First-principles data

CsK2Ho(PO4)2 [P-3m1, no. 164]
functional: r²SCAN
formation energy: -2.83 eV per atom

MgInCl3 [P63/mmc, no. 194]
functional: HSEsol
magnetic moment: 0.00 μB per atom